First-principles data

At the DFT (r2SCAN) level, a Ba3Re/amorphous ZrO2 gate stack (remark: a learned potential made the glass) shows a workfunction of the detached gate metal of 2.354 eV.